At the vdW-DF level, HfNb2WC3 [R3m] shows a density of states within about 0.2 eV of the Fermi level of 0.434 states/eV per atom.
According to HSE06+D3, I3Sc [No. 176] (initial structure: P63/m) has a volume of 45 Å³/atom.
According to HSE06, Ru2FeAl [Fm-3m] (+1.6% biaxial strain in the (110) plane) (remark: not the ground state) has a net moment of 0.8 μB/atom.
At the SevenNet-l3i5 (machine-learned potential) level, FeMnPdPt [No. 119] (remark: not the ground state) shows a lowest optical phonon at the zone centre (negative if imaginary) of 104.5 cm⁻¹.
According to PET-OMat-S (machine-learned potential), CGeSi2 [No. 8] ((001) plane strained biaxially by +0.75%) has a volume of 16 Å³/atom.
According to PET-OMat-S (machine-learned potential), Ga2GeSnSr3 [No. 44] has an energy of formation of -0.6 eV/atom.
According to HISS+SOC, HfN6Zr5 [No. 189] (keeping the HfZr5O6 lattice) has a calculated band gap of 0.0 eV.
According to WC, O6V2Zr [No. 8] (parallel spin configuration) has a largest spin moment on one atom of 0.838 μB.